First-principles data

According to HSE06 on r2SCAN geometries, a Zn atom (neighbours O at 1.89, 1.97, 2.07 and 2.10 Å; H at 1.76 Å; nearest metal In at 3.00 Å; 1.76 Å from the defect) at interstitial H (charge 0; as H on metal; nearest metals Zn at 1.8 Å, Zn at 1.8 Å, In at 2.9 Å, In at 3.0 Å and Zn at 3.2 Å) in amorphous indium zinc oxide with an atomic In:Zn ratio of 1:1 (remark: a learned potential made the glass; the structure isn't a minimum in HSE06; this form is never the stable one in HSE06) has an integrated s spin density within the atom's PAW sphere of -0.006 electrons, a p component of the local spin magnetization in the PAW sphere of 0.007 electrons and a local d spin magnetization in the PAW sphere of 0.063 electrons.
According to r²SCAN, an O atom (neighbours Ga at 1.83 Å (which has 4 O), Ga at 1.87 Å (3 O), In at 2.19 Å (5 O); 3.03 Å from the defect) at an O vacancy (charge +1; the missing O was bonded to 1 In, 1 Ga and 1 Zn; nearest metals Ga at 1.9 Å, In at 2.1 Å, Zn at 2.2 Å, Ga at 3.6 Å and Ga at 3.7 Å) in amorphous InGaZnO4 (cooled at 3 K/ps) (remark: a learned potential made the glass; this form is never the stable one in HSE06) has an integrated s spin density within the atom's PAW sphere of 0.006 electrons and a p component of the local spin magnetization in the PAW sphere of 0.047 electrons.